crystal & symmetry & functional & result \\
\hline
Cd1 S5 Zn4 & #156 & r2SCAN & electron Frohlich coupling 0.615; electron polaron binding 25 meV; electron polaron mass 0.26 m_e; mean longitudinal polar phonon 41 meV \\
Cd1 Mg2 Se2 Te1 & #36 & r²SCAN+rVV10 & spontaneous polarisation 49.0 μC/cm²; switching barrier upper bound 92.9 meV/atom; polar well depth upper bound 92.9 meV/atom; ideal switching field upper bound 27.1 MV/cm; non-polar reference's energy above the crystal 92.9 meV/atom \\